Ge2Bi2STe4 (R3m), neutral Bi_Ge center (next to 3 S), periodic cell with 36 atoms by optB88-vdW -> computed largest spacing between adjacent energy levels near the Fermi level 0.387 eV, computed gap between the highest occupied and lowest unoccupied levels 0.000 eV